Calculated properties

At the r2SCAN level, CaZr$_4$Zn$_5$ (P4/mmm, #123) shows a mean Bader charge (Ca) of 1.28 e, a mean Bader charge (Zr) of 1.11 e and a mean Bader charge (Zn) of -1.14 e.
According to r2SCAN+U, SrCeScO$_4$ (Cmc2$_1$, #36) has an electrons per atom (filled shells, Ce 5d) of 1.2, a band centre from the valence band top (filled shells, Ce 5d) of -4.13 eV, an electrons per atom (filled shells, Ce 4f) of 1.2, a band centre from the valence band top (filled shells, Ce 4f) of -0.34 eV, an electrons per atom (filled shells, Sc 3d) of 1.2 and a band centre from the valence band top (filled shells, Sc 3d) of -4.26 eV.
According to r2SCAN+U+rVV10, Mn2CeI8 (C2/m, No. 12) has a calculated least direct gap of 0.74 eV and a calculated band gap with spin-orbit coupling of 0.60 eV.
According to r2SCAN, TiNbP$_2$ (P-3m1, #164) has a colour CIELAB (L*) of 76, a colour CIELAB (a*) of 1, a colour CIELAB (b*) of 3 and a colour CIELAB (C*) of 3.